| crystal | space group | system | functional | result |
|---|---|---|---|---|
| Ca₂LaAl₉ | R3̄m, rhombohedral | Sr_La center, 1/4 substitution | HSEsol | DOS near EF (about ±0.4 eV) 0.364 states/eV per atom |
| Mg4Sc5Au | P4/mmm | neutral Sc vacancy (site 1 of 3), 40-atom cell | BLYP | DOS near EF (about ±0.4 eV) 1.107 states/eV per atom |
| Lu₄As₂SbBi | P2/m, monoclinic | - | HSE06 | DOS near EF (about ±0.4 eV) 0.106 states/eV per atom |
| La₅Ru₂Zn | Fmmm, orthorhombic | - | optB86b-vdW | DOS near EF (about ±0.4 eV) 0.973 states/eV per atom |
| BaSrPtGe | R3m, rhombohedral | Al_Ge center, 1/7 substitution | PBEsol+SOC | DOS near EF (about ±0.4 eV) 0.784 states/eV per atom |
| Ta₄AlC₃ MAX phase | - | P_C center (site 2 of 2), 16.7% P-doped | r2SCAN | DOS near EF (about ±0.4 eV) 0.316 states/eV per atom |
| FeCo₂Pt | P4/mmm, tetragonal | Zn_Fe center, 25% Zn-doped | PBEsol | DOS near EF (about ±0.4 eV) 1.130 states/eV per atom; spin polarisation near the Fermi level -46.34 %; total spin moment ms of the cell 22.12 Bohr magnetons; largest atomic spin magnetic moment 2.771 Bohr magnetons |
| PdAu₂Al₆ | C2/m, monoclinic | V_Au⁰ center, supercell size: 45 atoms | rSCAN | DOS near EF (about ±0.4 eV) 0.316 states/eV per atom |